With PET-MAD-S 1.6 (machine-learned potential), we obtain for Mg$_{6}$SSe$_{5}$ (No. 156) an E$_{form}$ of -1.50 eV per atom.